* strontium platinum antimonide (SrPt$_4$Sb$_6$) (C2/c, no. 15): PET-OMat-S (machine-learned potential) formation energy -0.6 eV/atom
* barium zinc germanide (Ba$_3$Zn$_4$Ge$_2$) (C2/m, no. 12): hybrid DFT (HSE06) (remark: doubtful: it includes the strain energy of another functional's geometry) formation energy -0.4 eV/atom
* niobium vanadium carbide (Nb$_3$V$_3$C$_4$) (Amm2, no. 38): LAK formation energy -0.2 eV/atom
* TiInNi2O6 (R3): DFT (r2SCAN) formation energy -2.0 eV/atom